{"compound": "AuNaCs2O", "space_group": "P4/mmm", "method": "SCAN0", "calculated minimum direct band gap [eV]": 2.596}